DFT results

Crystal & Symmetry & System & Functional & E$_{surf}$ [J/m^2] \\
\hline
CuGe$_{2}$LaNi & P4/nmm & (1 0 0) surface, 6.3 Å thick layer & r²SCAN & 1.37 \\